r2SCAN+rVV10 with dielectric-dependent hybrid r2SCAN band edges run on MgGeAs₂(100)/GaAs(100), lattice match 2 (remark: not checked against measurements) finished: ΔE_v (MgGeAs₂ relative to GaAs) = -0.35 eV, ΔE_c (MgGeAs₂ relative to GaAs) = -0.01 eV
r2SCAN+rVV10 run on NbSe₂(0001) grown on InGaP₂(100) [zincblende (110)] finished: shortest nearest-neighbour distance across the interface = 2.72 angstrom, interface dipole Δ = 0.77 eV
r2SCAN+rVV10 run on Pm-3m NdZn(100) on Fm-3m Fe3Si(100) finished: work of separation = 3.41 J/m^2, shortest nearest-neighbour distance across the interface = 2.41 angstrom, contact potential across the interface = -0.13 eV
r2SCAN+rVV10 run on CuSe₂(010) grown on Cu₂ZnGeSe₄(103) (remark: this method failed a lab check: work of separation) finished: work of separation = 0.49 J/m^2
r2SCAN+rVV10 with HSE06 band edges run on CaF₂(110)–Pb(111) interface finished: Schottky barrier to the conduction band = 4.26 eV
HSE06 with r2SCAN's spin-orbit shift run on ZrSeS on Mo0.5W0.5Se2 finished: theoretical band gap E_g of Mo₀.₅W₀.₅Se₂ = 1.759 eV, theoretical band gap E_g of ZrSeS = 1.376 eV
r²SCAN run on N in place of Si at the interface of C49-TiSi2(131) on Si(111), 1.3×10¹⁴ per cm² (remark: another sort of site lies lower; a nearly equal site gives another shift; an idealized interface; this method failed its lab check) finished: ΔSBH for electrons (doped − undoped) = 0.04 eV
r2SCAN+rVV10 run on ZrB₂(10-11) grown on BeO(11-20) finished: shortest nearest-neighbour distance across the interface = 1.74 angstrom, interface dipole Δ = 0.51 eV
r2SCAN+rVV10 run on TaO₂(100) grown on NdSb(100) finished: work of separation = 0.95 J/m^2, shortest nearest-neighbour distance across the interface = 2.26 angstrom, contact potential across the interface = 0.27 eV
r2SCAN+rVV10 with HSE06 band edges run on ZnSnAs₂(100)/monoclinic Al₂O₃(100) finished: ΔE_v (ZnSnAs₂ relative to Al₂O₃) = 3.93 eV, ΔE_c (ZnSnAs₂ relative to Al₂O₃) = -2.06 eV
r2SCAN+rVV10 run on InGaP₂(100) [zincblende (110)] grown on SiGe(110) finished: work of separation = 2.54 J/m^2, smallest atom-to-atom distance between the two slabs = 2.26 angstrom, interface dipole Δ = -0.05 eV
r2SCAN+rVV10 run on Nb₂O₅(100) grown on tetragonal MoO₂(101) (remark: carriers leaked into the film; this method missed its lab check) finished: clamped-ion relative permittivity of the film in the thickness direction = 5.81
r²SCAN run on ErH₂ contact to CdZnTe₂(110) finished: interfacial energy per unit area (γ_int) = 0.02 J/m^2
r2SCAN+rVV10 run on XeF₂(101) grown on rhombohedral BaTiO₃(11-20) finished: work of separation = 1.11 J/m^2, shortest nearest-neighbour distance across the interface = 1.92 angstrom, interface dipole Δ = 1.06 eV
r2SCAN+rVV10 run on Pmc21 AlInN2(100) [wurtzite (11-20)] on F-43m InP(110) finished: work of separation = 1.39 J/m^2, shortest nearest-neighbour distance across the interface = 1.77 angstrom, interface dipole Δ = -0.88 eV
HSE06 with r2SCAN's spin-orbit shift run on ZrSe₃/PdSe₂ vdW heterojunction finished: theoretical band gap E_g of PdSe₂ = 2.252 eV, theoretical band gap E_g of ZrSe₃ = 1.222 eV
r²SCAN run on GaN channel with an amorphous Ta₀.₈Ca₀.₂O₁.₆N₀.₄ dielectric (remark: a learned potential made the glass) finished: density of the dielectric = 6.863 g/cm3, gate dielectric optical permittivity ε_opt = 4.388
r2SCAN+rVV10 with HSE06 band edges run on HfTe₂ contact to single-layer HfS₂ (remark: this method failed a lab check: a barrier's change between two contacts, against spectra) finished: Schottky barrier to the conduction band = 0.269 eV, Schottky barrier to the valence band = 1.784 eV
r2SCAN with HSE06 band edges run on Pt contact to InGaP₂(110) (remark: this method failed a lab check: a barrier's change between two contacts on one III–V crystal; this method failed a lab check: a barrier's change between two nitrides or other such compounds on Si or Ge) finished: Schottky barrier to the conduction band = 0.99 eV, Schottky barrier to the valence band = 0.74 eV
r2SCAN with hybrid band edges run on GaN channel with an amorphous NdO₁.₀₉N₀.₂₇ dielectric (remark: a learned potential made the glass; this method failed a lab check: barrier for electrons; 4f levels left out) finished: electron injection barrier = 0.901 eV
r²SCAN run on Yb₃Si₅ contact to GaN(000-1) finished: interfacial energy per unit area (γ_int) = 0.87 J/m^2
r2SCAN+rVV10 run on C2/m CuAl(001) on R-3m LaCuO2(01-12) (remark: this method failed a lab check: work of separation) finished: work of separation = 1.37 J/m^2
r2SCAN+rVV10 run on LiTaO₃(10−10)–Pb(001) interface finished: equilibrium interface separation d_eq = 2.62 angstrom
r2SCAN with HSE06 band edges run on NbPt₂ contact to AlGaN₂(000-1) (remark: this method failed its lab check) finished: Schottky barrier to the conduction band = 2.07 eV, Schottky barrier to the valence band = 2.12 eV